Simulation summary

We ran PBE on Ba1 Co1 F4 (Cmc2₁) and found that its calculated widest gap near the Fermi level is 0.512 eV and its calculated gap between filled and empty levels is 0.512 eV.

When S substituting for P (S_P) (next to 4 Nb and 2 Ta) in Nb1 P2 Ta1 (Imm2) (+0.5% (010) epitaxial strain ({100} in tetragonal indexing), dopant fraction 1/18) is calculated with LDA, the substitution energy is -0.54 eV.

When Si5 Sn3 (P4̄3m) is calculated with MS2, the mean electron mass is 0.18 m_e.

We ran PBEsol on Ba1 Ca1 O6 Pb1 W1 (I4̄) and found that its volume is 14.2 Å³/atom.

When O6 S1 Se1 Sn4 (R3m) is calculated with r²SCAN+D3(BJ), the energy of mixing from Sn2SO3 and Sn2SeO3 in the R-3m structure is 1.261 meV/atom.

We ran r²SCAN+rVV10 on a (112̄0)-oriented surface of C1 Si1 Sn1 (P3m1) (3.6 Å thick layer) and found that its electron affinity is 4.01 eV.

When the (010) surface of Ge5Si (Imm2) (18.2 Å film, hydrogen-capped) is calculated with PBE, the electron affinity is 3.89 eV.

When Lu3ScGa2Al2O12 (R3) is calculated with PBE, the volume is 11.0 Å³/atom.

When Sc2TaNbO8 (P1) is calculated with LDA, the energy of mixing from ScTaO4 and ScNbO4 in the Pc structure is 0.177 meV/atom.

When Br substituting for Se (Br_Se) (site 4 of 4) in Mo1 Se8 W3 (Pmm2) (with 6.25% bromine) is calculated with PBE+D3(BJ) (remark: doubtful), the net spin moment of the cell is 0.218 μB and the largest spin moment on one atom is 0.110 μB.

When Hf1 O6 Pb1 Sr1 Ti1 (Pmm2) is calculated with r²SCAN (remark: doubtful), the mean electron mass is 0.84 m_e.

When RuCo (P3m1) is calculated with r²SCAN, the density of states within about 0.4 eV of the Fermi level is 1.046 states/eV per atom, the spin polarisation near the Fermi level is -11.77 % and the largest spin moment on one atom is 1.846 μB.